Computed values

When cleavage along a (111) plane doped with Fe at Rh sites in Rh (Fm-3m) (Γ_Fe = 4.0 nm⁻² (1 per 4 primitive 2D cells), cell charge q = 0, cleaved between atomic planes spaced by 2.19 Å) is calculated with RPBE on rescaled r2SCAN geometries (remark: the same calculation in r2SCAN missed its lab check), the change in relaxed work of separation per Fe atom (bulk-to-surface segregation energy, negative if embrittling) is 0.04 eV and the relative shift of the relaxed separation work from the pure-crystal value is 0.7 %.